PBEsol gives an oxygen-for-carbon substitution (next to 4 Nb and 2 Ta) in monoclinic NbTaC (space group P2/m) (1-in-8 replacement) a lattice constant a of 4.908 Å, a lattice constant b of 3.104 Å, a lattice constant c of 5.383 Å, a mean distance from the doped site to its 6 nearest neighbours of 2.206 Å and a change in volume per atom of -0.348 %.
LDA predicts that a zinc-for-gallium substitution in rhombohedral ordered In0.5Ga0.5As0.5Sb0.5 (space group R3m) (with 14.3% zinc and +1.5% equibiaxial strain parallel to (0001) in the ordered crystal's frame) has a lattice constant a of 4.332 Å, a lattice constant c of 21.00 Å, a mean distance from the doped site to its 4 nearest neighbours of 2.574 Å and a change in volume per atom of 0.166 %.
rev-vdW-DF2 predicts that an aluminum-for-tin substitution in orthorhombic stannous selenide (space group Pnma) (dopant: Al, 6.25%) has a lattice constant a of 11.90 Å, a lattice constant b of 4.188 Å, a lattice constant c of 4.345 Å, a mean distance from the doped site to its 3 nearest neighbours of 2.444 Å and a change in volume per atom of -1.051 %.
PBE predicts that Hg substituting for Al (site 1 of 2) in InGaAl2Sb4 (space group Pm) (1 in 8) has a lattice constant a of 7.361 Å, a lattice constant b of 4.451 Å, a lattice constant c of 7.769 Å, a mean distance from the doped site to its 4 nearest neighbours of 2.814 Å and a change in volume per atom of 0.764 %.
PBE gives rhombohedral MgGeN2 (magnesium germanium nitride) (space group R3m) a lattice constant a of 3.234 Å and a lattice constant c of 16.32 Å.
PBE predicts that a tin-for-indium substitution in tetragonal InCuPt2 (space group P4/mmm) (dopant: Sn, 12.5%) has a lattice constant a of 4.072 Å, a lattice constant c of 3.832 Å, a mean distance from the doped site to its 12 nearest neighbours of 2.822 Å and a change in volume per atom of 0.106 %.
PBEsol gives Zr substituting for Ta in TaNbO5 (space group Pm) (1 in 4) a lattice constant a of 3.862 Å, a lattice constant b of 3.868 Å, a lattice constant c of 6.867 Å, a mean distance from the doped site to its 6 nearest neighbours of 2.078 Å and a change in volume per atom of 1.420 %.
PBE predicts that an arsenic-for-silicon substitution (5-fold site) in tetragonal IrCaSi3 (space group I4mm) (1-in-15 replacement) has a lattice constant a of 4.225 Å, a lattice constant c of 9.946 Å, a mean distance from the doped site to its 5 nearest neighbours of 2.640 Å and a change in volume per atom of 0.869 %.
PBEsol gives Sn substituting for Al in MoAlSi (space group P3212) (1 in 9) a lattice constant a of 4.746 Å, a lattice constant c of 6.610 Å, a mean distance from the doped site to its 10 nearest neighbours of 2.740 Å and a change in volume per atom of 1.788 %.
PBEsol gives a germanium-for-aluminum substitution (site 2 of 2) in trigonal ordered Ga0.5Al0.5N (space group P3m1) (+1.6% (0001) epitaxial strain, dopant fraction 1/8) a lattice constant a of 3.197 Å, a lattice constant c of 10.18 Å, a mean distance from the doped site to its 4 nearest neighbours of 1.970 Å and a change in volume per atom of 0.794 %.
PBE gives a tin-for-indium substitution (site 2 of 2) in trigonal ordered Sc0.5In0.5N (space group P-3m1) (1-in-9 replacement) a lattice constant a of 3.264 Å, a lattice constant c of 15.95 Å, a mean distance from the doped site to its 6 nearest neighbours of 2.254 Å and a change in volume per atom of -0.078 %.
PBEsol gives a lead-for-gallium substitution in trigonal GaBSb2 (space group P3m1) (dopant: Pb, 11.1%) a lattice constant a of 3.990 Å, a lattice constant c of 6.774 Å, a mean distance from the doped site to its 4 nearest neighbours of 2.801 Å and a change in volume per atom of 2.090 %.
PBE gives a selenium-for-bromine substitution (site 1 of 2) in trigonal Li3Cl2Br (space group P3m1) (dopant: Se, 25%) a lattice constant a of 3.953 Å, a lattice constant c of 19.88 Å, a mean distance from the doped site to its 4 nearest neighbours of 2.644 Å and a change in volume per atom of -0.773 %.
PBE predicts that PbSnSe2 (space group P4/nmm) has a lattice constant a of 4.334 Å and a lattice constant c of 12.33 Å.
PBEsol gives MgScGaSnN4 (space group Pm) (under +3.6% of biaxial strain in the (100) plane (on the ordered crystal's own axes)) a lattice constant a of 5.129 Å, a lattice constant b of 3.491 Å and a lattice constant c of 6.116 Å.
PBEsol gives a cadmium-for-indium substitution (site 1 of 3) in rhombohedral ordered In1.5Al0.5O3 (space group R3) (1-in-12 replacement) a lattice constant a of 5.340 Å, a lattice constant c of 14.11 Å, a mean distance from the doped site to its 6 nearest neighbours of 2.292 Å and a change in volume per atom of 0.406 %.